Computed values

[HSE06 hybrid DFT] vacancy on a threefold site with two neighboring tin atoms in polar HfO2 at a relative chemical potential Δμ(O) of −4.5 eV: depth of the first electron = 3.24 eV, optical depth of the first electron = 4.75 eV, binding energy = 0.471 eV